DFT results

When IrSn2O6 (P21/c, no. 14) is calculated with r²SCAN+rVV10, the density is 8.40 g/cm³, the energy above competing phases is 41 meV/atom and the cohesive energy is 5.10 eV/atom.